Formula  Case  Functional  Remark  Solute segregation energy from its most stable site in bulk Ir to the most favourable segregation site (negative for exothermic segregation) [eV]
W at the Σ5 (310)[001] symmetric tilt grain boundary in fcc Ir  1.07 solute atoms per nm²  GGA-PBEsol  the same calculation in r2SCAN missed its lab check  -0.31